Simulation summary

interstitial vanadium inside the layer in free-standing monolayer 2H-MoTe2 / r2SCAN+rVV10 (remark: not checked against measurements) / binding energy of the free neutral atom to the sheet (positive if bound) 4.08 eV
an adatom of S on free-standing monolayer WS2 (2H) under 4% biaxial tension / r2SCAN+rVV10 (remark: not checked against measurements) / binding energy of the free neutral atom to the sheet (positive if bound) 1.93 eV